{"compound": "Ir4Ni2Fe3", "space_group": "C2/m", "method": "r²SCAN", "magnetic moment [μB/atom]": 0.0}
{"compound": "In3Sr", "space_group": "P63/mmc", "method": "r²SCAN", "mean Bader charge (Sr) [e]": 1.33, "mean Bader charge (In) [e]": -0.44}
{"compound": "Ag2Fr3F9", "space_group": "P-3m1", "method": "r²SCAN", "formation energy [eV/atom]": -2.0}
{"compound": "TiBiAsO5", "space_group": "P-1", "method": "r2SCAN + SOC", "r2SCAN gap with the coupling [eV]": 2.46}